We ran DFT (PBE) on a neutral vacant Co site in Ti₂IrCo [P4/mmm] (32-atom supercell, referenced to the pure elements) and found that its defect formation energy is 1.3 eV. We ran rev-vdW-DF2 on a neutral B interstitial in CoSO [P3m1] (27-atom cell, from the pure elements) and found that its defect formation energy is -3.6 eV.